DFT results

r2SCAN on HSE06 geometries gives niobium incorporated on the hafnium sublattice in monoclinic HfO2 (charge 0, spin 1/2, about C1 symmetry, nucleus: Hf with 7 O at 2.04 to 2.24 Å, 3.41 Å from the atom with the most spin) a net spin on the atom (in its Voronoi cell) of 0.008 electrons.
DD-PBE0 on HSE06 geometries predicts that silver incorporated on the silicon sublattice in 3C-SiC in F-43m, No. 216 (3C polytype, charge +1, spin 1, about C3v symmetry, nucleus: Si with 4 C at 1.87 to 1.89 Å, 3.76 Å from the atom with the most spin, mean of 3 alike) has a net spin on the atom (in its Voronoi cell) of 0.004 electrons.